DFT results

Ti<sub>2</sub>GeO<sub>6</sub> [No. 21] by PBEsol => mass density 2.594 g/cc, average nearest-neighbor distance 1.770 Å, unit cell dimension a 5.659 Å, b-axis lattice constant 9.686 Å, unit-cell edge length c 6.174 Å, mean separation ⟨d⟩ between titanium and its 4 closest neighbors 1.804 Å
Mg4As2N [Fmmm] by r2SCAN => mass density 3.699 g/cc, average nearest-neighbor distance 2.267 Å, mean separation ⟨d⟩ between arsenic and its 9 closest neighbors 2.880 Å
Co<sub>2</sub>FeAlMn<sub>4</sub>C<sub>8</sub> [No. 5] by PBEsol => mass density 5.486 g/cc, average nearest-neighbor distance 1.825 Å, unit cell dimension a 6.059 Å, b-axis lattice constant 8.475 Å, unit-cell edge length c 6.090 Å, lattice angle β of the conventional cell 90.15 °
AgRh3NiPt4 [Fmm2] by r2SCAN => mass density 15.84 g/cc, average nearest-neighbor distance 2.660 Å, unit cell dimension a 3.871 Å, b-axis lattice constant 11.73 Å, unit-cell edge length c 11.60 Å, mean separation ⟨d⟩ between platinum and its 12 closest neighbors 2.762 Å
ordered Zr<sub>0.5</sub>Ti<sub>0.5</sub>AuIn<sub>2</sub> [No. 65] by r2SCAN => mass density 10.34 g/cc, average nearest-neighbor distance 2.985 Å, mean separation ⟨d⟩ between titanium and its 12 closest neighbors 3.025 Å, mean separation ⟨d⟩ between zirconium and its 12 closest neighbors 3.063 Å
ReVWMoTe<sub>8</sub> [No. 8] by r²SCAN+rVV10 => mass density 8.326 g/cc, average nearest-neighbor distance 2.701 Å, unit cell dimension a 28.94 Å, b-axis lattice constant 3.534 Å, unit-cell edge length c 6.136 Å, lattice angle β of the conventional cell 102.2 °
Bi<sub>3</sub>Au<sub>4</sub>Na<sub>2</sub>Rb<sub>6</sub>Sb [No. 8] by HSE06 => mass density 5.915 g/cc, average nearest-neighbor distance 3.158 Å, unit cell dimension a 12.97 Å, b-axis lattice constant 13.50 Å, unit-cell edge length c 8.023 Å, lattice angle β of the conventional cell 123.1 °
SnSi<sub>5</sub>Ge<sub>8</sub> [No. 8] by r2SCAN => mass density 4.439 g/cc, average nearest-neighbor distance 2.413 Å, unit cell dimension a 13.23 Å, b-axis lattice constant 3.986 Å, unit-cell edge length c 11.98 Å, lattice angle β of the conventional cell 95.73 °
ordered Ba<sub>0.5</sub>Sr<sub>0.5</sub>AgSbSe<sub>3</sub> [No. 6] by PBEsol => mass density 6.069 g/cc, average nearest-neighbor distance 2.802 Å, unit cell dimension a 8.434 Å, b-axis lattice constant 4.189 Å, unit-cell edge length c 9.259 Å, lattice angle β of the conventional cell 104.4 °
K2SnSeTe [P21/m] by HSE06 => mass density 3.360 g/cc, average nearest-neighbor distance 2.946 Å, unit cell dimension a 9.251 Å, b-axis lattice constant 4.485 Å, unit-cell edge length c 9.850 Å, lattice angle β of the conventional cell 102.6 °
LaSmRh4Si4 [Cmmm] by PBEsol => mass density 8.018 g/cc, average nearest-neighbor distance 2.542 Å, unit cell dimension a 5.759 Å, b-axis lattice constant 10.16 Å, unit-cell edge length c 5.759 Å, mean separation ⟨d⟩ between samarium and its 16 closest neighbors 3.203 Å
MoMgO<sub>4</sub> [No. 125] by HSE06 => mass density 4.761 g/cc, average nearest-neighbor distance 1.860 Å, unit cell dimension a 5.192 Å, unit-cell edge length c 4.768 Å, mean separation ⟨d⟩ between magnesium and its 8 closest neighbors 2.259 Å
ordered Zr<sub>2.5</sub>Ti<sub>0.5</sub>GaC [No. 38] by r2SCAN => mass density 6.426 g/cc, average nearest-neighbor distance 2.367 Å, unit cell dimension a 8.803 Å, b-axis lattice constant 3.383 Å, unit-cell edge length c 11.58 Å, mean separation ⟨d⟩ between titanium and its 2 closest neighbors 2.191 Å
Nb<sub>2</sub>FeTe<sub>5</sub>S [No. 8] by rVV10 => mass density 6.288 g/cc, average nearest-neighbor distance 2.629 Å, unit cell dimension a 14.11 Å, b-axis lattice constant 3.558 Å, unit-cell edge length c 11.19 Å, lattice angle β of the conventional cell 121.0 °
PbSnTi<sub>2</sub>Ta<sub>4</sub> [No. 5] by r2SCAN => mass density 12.76 g/cc, average nearest-neighbor distance 2.717 Å, unit cell dimension a 12.96 Å, b-axis lattice constant 7.468 Å, unit-cell edge length c 7.504 Å, lattice angle β of the conventional cell 124.8 °
AlFe<sub>3</sub>Nb<sub>2</sub> [No. 194] by r2SCAN => mass density 7.634 g/cc, average nearest-neighbor distance 2.543 Å, unit cell dimension a 4.864 Å, unit-cell edge length c 8.075 Å, mean separation ⟨d⟩ between iron and its 12 closest neighbors 2.657 Å
Ca<sub>2</sub>Cs<sub>2</sub>H<sub>2</sub>Cl<sub>3</sub>F [No. 69] by HSE06 => mass density 3.047 g/cc, average nearest-neighbor distance 2.665 Å, unit cell dimension a 9.226 Å, b-axis lattice constant 10.11 Å, unit-cell edge length c 11.06 Å, mean separation ⟨d⟩ between fluorine and its 2 closest neighbors 2.277 Å
Ag<sub>3</sub>Ca<sub>3</sub>AsP<sub>2</sub> [No. 174] by r2SCAN => mass density 5.243 g/cc, average nearest-neighbor distance 2.774 Å, unit cell dimension a 7.095 Å, unit-cell edge length c 4.219 Å, mean separation ⟨d⟩ between arsenic and its 9 closest neighbors 2.933 Å, mean separation ⟨d⟩ between phosphorus and its 9 closest neighbors 2.847 Å
CdTl<sub>3</sub>Sb [No. 11] by PBEsol => mass density 10.34 g/cc, mean separation ⟨d⟩ between antimony and its 12 closest neighbors 3.436 Å
Cu<sub>2</sub>Cr<sub>4</sub>CN [No. 25] by PBEsol => mass density 7.389 g/cc, average nearest-neighbor distance 2.030 Å, unit cell dimension a 2.711 Å, b-axis lattice constant 3.867 Å, unit-cell edge length c 7.740 Å, mean separation ⟨d⟩ between nitrogen and its 6 closest neighbors 1.919 Å
ordered YPTe<sub>0.75</sub>Se<sub>0.25</sub> [No. 8] by PBEsol => mass density 5.797 g/cc, average nearest-neighbor distance 2.727 Å, unit cell dimension a 7.912 Å, b-axis lattice constant 7.685 Å, unit-cell edge length c 9.565 Å, lattice angle β of the conventional cell 112.0 °
SnTiSr<sub>2</sub>O<sub>6</sub> [No. 225] by HSE06 => mass density 5.772 g/cc, average nearest-neighbor distance 2.127 Å, unit cell dimension a 7.957 Å, mean separation ⟨d⟩ between titanium and its 6 closest neighbors 1.943 Å, mean separation ⟨d⟩ between tin and its 6 closest neighbors 2.035 Å
HfSnTaSe6 [R3] by r²SCAN+D3(BJ) => mass density 6.953 g/cc, average nearest-neighbor distance 2.616 Å, unit cell dimension a 6.555 Å, unit-cell edge length c 18.33 Å, mean separation ⟨d⟩ between hafnium and its 6 closest neighbors 2.665 Å, mean separation ⟨d⟩ between tin and its 6 closest neighbors 2.763 Å
Ag<sub>2</sub>CuCo<sub>7</sub> [No. 38] by r2SCAN => mass density 9.150 g/cc, average nearest-neighbor distance 2.459 Å, unit cell dimension a 4.021 Å, b-axis lattice constant 2.627 Å, unit-cell edge length c 23.77 Å, mean separation ⟨d⟩ between silver and its 10 closest neighbors 2.738 Å